Calculated properties

LDA run on cubic GaSb, (110) surface plane, 12.8 Å thick film finished: ionization potential (IP) = 4.65 eV; vs observed: ionisation energy = 4.76 eV (single crystal, (110) face, photoelectric threshold)
vdW-DF2 run on Mg3Pb3S5Se (space group P3m1), Bi substituting for Pb (site 3 of 3), 1 in 12 (remark: doubtful: it includes the strain energy of another functional's geometry) finished: ΔE_sub = 1.56 eV
TPSS run on ilmenite-type ZnTiO3 (space group R-3), (0001) surface plane, 4.7 Å thick film finished: CBM depth below vacuum = 3.00 eV
PBE run on TiSi (space group Cmmm), (010) surface, 4.1 Å film finished: WF = 3.62 eV